According to vdW-DF3-opt2, Sb2Te2S (#166) has an E_form of -0.19 eV per atom.
According to r²SCAN, Pb5Nb3O12F (#176) has an E_form of -2.15 eV per atom.
At the r²SCAN level, Mg2Pd5Cu (Pbam) shows an E_form of -0.47 eV per atom.
At the r2SCANh level, Cu8Hg3WSi4Te8Se8 (#1) shows an E_form of -0.18 eV per atom.